First-principles data

| Crystal | Symmetry | Functional | Result |
|---|---|---|---|
| La4Pd12Sn | Im-3m | r²SCAN | states at the Fermi level 0.30 per eV per atom |
| monoclinic Ra₂Lu(BO₃)₂Cl | P2₁/m, no. 11 | r²SCAN | computed band gap 4.49 eV |